Computed values

crystal; symmetry; system; functional; remark; result
MgNiZn11; P-1; Ga substituting for Zn (next to 10 Zn), 1 in 22; DFT (r2SCAN); -; electronic density of states near the Fermi level (within about 0.4 eV) 0.289 states/eV per atom
CoIrSc2 (110) surface; Fm-3m; slab thickness = 4.4 Å; DFT (r2SCAN); -; surface energy σ 1.9 J m⁻²
N7Ti3Zr4; P-1; neutral Ti-on-Zr antisite (site 1 of 2), supercell of 28 atoms; hybrid DFT (HSE06); -; electronic density of states near the Fermi level (within about 0.4 eV) 0.329 states/eV per atom
Cu2Ge2Mg2Y (11-20) surface; R-3m; slab thickness = 8.4 Å; hybrid DFT (HSE06); doubtful: it includes the strain energy of another functional's geometry; surface energy σ 1.1 J m⁻²